Simulation summary

crystal, case, functional, remark, "energy of removal at the most favourable site found, using surface ligands where any are needed [eV]"
"silicon (111) surface, fully hydrogen-terminated with one H per top Si atom, after adsorbing 6.9 H per nm²", "removal of one surface atom as SiH3(g), 1.15 nm² cell", rev-vdW-DF2//r²SCAN+rVV10, "not checked against measurements; a rebuilt layer, which a real surface needn't reach; an upper bound", 2.44